Task: estimate the RPBE//r²SCAN+rVV10 result for the etch step *MoBr3 + *Br → MoBr4(g) (the Mo is an adatom, and takes Br from the terrace) on Br-covered Mo(110) (0.9 Br atoms per nm² on the terrace) (A = 1.12 nm² per surface cell) (remark: not checked against measurements; the initial surface has a lower form; the open-shell product is less sure).
Answer: reaction energy to the separated products 4.28 eV

Q: What does r²SCAN+rVV10//rev-vdW-DF2 give for the reaction of adsorbed CH with adsorbed O to form adsorbed OH and adsorbed C on Rh(111) (remark: not checked against measurements; the slab's lower magnetic state isn't used)?
A: The reaction energy for separately adsorbed reactants and products is 0.45 eV.

Q: What does HSE06-D3(BJ)//r²SCAN+rVV10 give for the reaction O-H* + Ru(EtCp)2 → O-Ru(EtCp)* + EtCpH (Ru(EtCp)2 = bis(ethylcyclopentadienyl)ruthenium) at a full inhibitor layer of ethanol (bound by EtOH + OH* → C2H5O* + H2O; 5.9 per nm²), less one molecule per cell, on amorphous HfO2 film surface with an areal OH density of 6.7/nm² (slab cell with a surface area of 1.19 nm²) (remark: not checked against measurements; one patch of a glass that a learned potential made)?
A: The final-state energy with products adsorbed, relative to reactants at infinite separation is 1.98 eV and the reaction energy to the fully separated products, referenced to the separated reactants is 2.58 eV.

Task: estimate the RPBE//rev-vdW-DF2 result for loss of one H from SiH2OC(CF3)(CHC(CF3)(O))* to form SiHOC(CF3)(CHC(CF3)(O))* and H* on copper (111) (remark: not checked against measurements).
Answer: reaction energy for separately adsorbed reactants and products 0.93 eV

Q: What does HSE06-D3(BJ)//r²SCAN+rVV10 give for the reaction Ru(tmm)(CO)3 → Ru(tmm)(CO)2* + CO (Ru(tmm)(CO)3 = tricarbonyl(trimethylenemethane)ruthenium) at a full inhibitor layer of trimethoxy(propyl)silane (bound by Si(nPr)(OMe)3 + H* → SiC5H13O2* + CH4O; 2.8 per nm²), less one molecule per cell, on amorphous SiO2 with 4.1 OH per nm² (1.45 nm² cell) (remark: not checked against measurements; one patch of a glass that a learned potential made; the separated products may be too high; the slab has a lower form)?
A: The reaction energy to the fully separated products, referenced to the separated reactants is 0.73 eV.

Task: estimate the r²SCAN on r²SCAN+rVV10 geometries result for the reaction Al-N + H2 → Al-H + H-N of one molecule with one Al-N bond in AlN glass (for a single typical 1.9 Å bond, target Al 4-fold coordinated by N, leaving N 4-fold by Al at 112°, 116° and 121° to the bond) (remark: the same calculation in r2SCAN+rVV10 missed its lab check on reaction energies; a learned potential made the glass; other bonds change too; the search is unsure in glasses with a metal; the attacked bond doesn't fully break).
Answer: E(product) − E(empty glass) − E(free molecule) 0.81 eV

Task: estimate the optB88-vdW//r²SCAN+rVV10 result for the reaction CHO2* + H* → HCOOH at a full inhibitor layer of HCOOH (bound by HCOOH + NH2* → CHO2* + NH3; 4.3 per nm²) on a-Si3N4 surface bearing 4.3 NH2 groups and 4.3 NH groups per nm² (slab cell with a surface area of 1.16 nm²) (remark: r2SCAN+rVV10 missed its lab check on layers' densities and losses; its edge-sharing tetrahedra may be unusually reactive; one patch of a glass that a learned potential made; the slab has a lower form).
Answer: reaction energy to the separated products 4.65 eV

Q: What does r²SCAN+rVV10 give for the reaction WCl5 → WCl3* + Cl* + Cl* (in which further bonds part too) on bare ruthenium(0001) (slab cell with a surface area of 1.01 nm²) (remark: not checked against measurements; other bonds change too)?
A: The final-state energy with products adsorbed, relative to reactants at infinite separation is -6.03 eV.